With revM06, we obtain for C6H9FO4 (P2_12_12_1, #19) a calculated Eg of 8.05 eV.
With hybrid DFT (HSE06), we obtain for CsK3S2 (P-4m2) a calculated Eg of 2.91 eV.
Calculations on TiNb2AlC2 (titanium niobium aluminum carbide) (P6_3/mmc, #194) with DFT-PBEsol yield a calculated Eg of 0.00 eV.
With DFT (LDA), we obtain for BaB2F8 (P-3m1, #164) (same cell size and shape as SrB2F8) a calculated Eg of 7.99 eV.
With HSEsol, we obtain for PdPtNiTe6 (P312) a calculated Eg of 0.00 eV.
Calculations on Zr4Ti4CdAg3 (I4mm) (on the lattice of Zr4Ti4CuAg3) with DFT (r2SCAN) yield a calculated Eg of 0.00 eV.
With hybrid DFT (HSE06), we obtain for the Mn-Rh-In compound MnRh2In (P4/mmm, #123) (-2% equibiaxial strain in (001)) a calculated Eg of 0.00 eV.
With DFT (LDA), we obtain for ordered Zr0.75Ti0.25O2 (P-43m, #215) (at a pressure of 2.5 GPa) a calculated Eg of 3.45 eV.
With revM11, we obtain for Be2Zn2STe3 (R3m, #160) (shear strain of +2.25% between the [11-20] and [0001] directions) a calculated Eg of 6.83 eV.
With hybrid DFT (HSE06), we obtain for Nb2WSi3C6 (P3m1) (+6.75% shear strain between [11-20] and [0001]) a calculated Eg of 0.00 eV.
With mBJ, we obtain for PdGa2F8 (palladium gallium fluoride) (C2/m, #12) (at a pressure of 1 GPa) a calculated Eg of 1.69 eV.
With HSEsol, we obtain for AgLi2IrH6 (silver lithium iridium hydride) (P-3m1, #164) a calculated Eg of 2.93 eV.
With GW (G0W0 from r²SCAN), we obtain for Bi2WO6 (C2/m) (-4.5% uniaxial strain along [010]) a calculated Eg of 3.21 eV.
Calculations on CVMo (P3m1, #156) with DFT-PBEsol yield a calculated Eg of 0.00 eV. When CVMo (hexagonal) is measured, the band gap is 0 eV (a metal, no gap).
Calculations on InGa3Te2Se2 (Cm, #8) with rev-vdW-DF2 (remark: doubtful: the gap is so narrow that the bands may be crossed or inverted) yield a calculated Eg of 0.14 eV.
With hybrid DFT (HSE06), we obtain for the Ni-Pt-Al compound NiPtAl2 (P4/mmm, #123) (shear strain of +4.5% between the [100] and [001] directions) a calculated Eg of 0.00 eV.